At the strained cells' stresses (r2SCAN+rVV10) level, sulvanite NbCu3Te4 (P-43m) shows a longitudinal modulus, as AMSET was given it of 71 GPa.